Calculated properties

a shorted capacitor of tetragonal (P4mm) BaTiO3 (001) between Ir-ended IrAl(001) electrodes, 17 cation planes thick, ending in BaO, CsCl-type IrAl strained to fit the film, abrupt single-domain model
functional: TASK on r2SCAN+rVV10 geometries
remark: the same calculation in HSE06 missed its lab check; the electrode is strained by up to 6.2%; carriers spilled into the film in r2SCAN+rVV10, so barriers and fields reflect a pinned band edge, not the interface
electron barrier (interface that the polarization points away from): -0.32 eV
electron barrier (interface that the polarization points toward): 0.75 eV
hole barrier (interface that the polarization points away from): 2.96 eV
hole barrier (interface that the polarization points toward): 1.89 eV

wurtzite Al0.86Sc0.14N(0001) thin-film capacitor with its top and bottom Mo(111) electrodes shorted together, 8 cation planes thick, ordered alloy with zigzag chains of the rarer cation, bcc Mo strained to fit the film, abrupt single-domain model
functional: HSE06 band edges on the r2SCAN+rVV10 line-up
remark: this method missed its lab check; the electrode is strained by up to 5.8%
electron barrier (interface that the polarization points away from): 2.03 eV
electron barrier (interface that the polarization points toward): 1.79 eV
hole barrier (interface that the polarization points away from): 2.79 eV
hole barrier (interface that the polarization points toward): 3.04 eV

tetragonal BaTiO3(001) film (space group P4mm) between two short-circuited RuO2-terminated SrRuO3(001) electrodes, 13 cation planes thick, ending in BaO, cubic perovskite SrRuO3 strained to fit the film, abrupt single-domain model
functional: spin-polarized r2SCAN+rVV10 on geometries relaxed without spin
remark: the same calculation in HSE06 missed its lab check; sensitive to spin
electron barrier (interface that the polarization points away from): 0.87 eV
electron barrier (interface that the polarization points toward): 0.36 eV
hole barrier (interface that the polarization points away from): 1.32 eV
hole barrier (interface that the polarization points toward): 1.84 eV

ferroelectric o-phase (Pca21) Hf0.5Zr0.5O2 (001) layer between two grounded W (110) contacts, 8 cation planes thick, ordered alloy, at -2% biaxial strain, bcc W strained to fit the film, abrupt single-domain model, polarization counted from cubic fluorite
functional: HSE06 band edges on the r2SCAN+rVV10 line-up
remark: this method missed its lab check
electron barrier (interface that the polarization points away from): 2.10 eV
electron barrier (interface that the polarization points toward): 2.33 eV
hole barrier (interface that the polarization points away from): 3.67 eV
hole barrier (interface that the polarization points toward): 3.44 eV